r2SCAN gives the (1 0 0) surface plane of BeZnS<sub>2</sub> (space group Pna2<sub>1</sub>, no. 33) (6.2 Å thick film) a surface formation energy of 0.53 J m⁻².

HSE06 predicts that a Cd-for-Li substitution in LiBa<sub>2</sub>AgP<sub>2</sub> (space group P-6m2, no. 187) (sublattice concentration 1/4) has a substitution energy of 1.35 eV.